4H-germanium carbide (P63mc), neutral C monovacancy (V(C)) (site 1 of 2), 32-atom simulation cell, -2% equibiaxial strain parallel to (0001); GGA-PBEsol (remark: doubtful); M_tot per cell 0.438 μB; largest single-site spin moment (m_max) 0.061 μB
ordered In0.5Ga0.5S0.25Se0.75 (P3m1); LDA (remark: doubtful: it includes the strain energy of another functional's geometry); E_f -0.5 eV atom⁻¹
Sn2SiGe3 (P3m1), (11-20) surface, 8.4 Å film, hydrogen-capped; GGA-PBEsol; surface energy referenced to the bulk and molecular H2 0.337 J/m2
TiOBr (Pmmn), sheet, 2 layers; r2SCAN+rVV10; density of states N(E) averaged over approximately EF ± 0.2 eV 0.554 states/eV per atom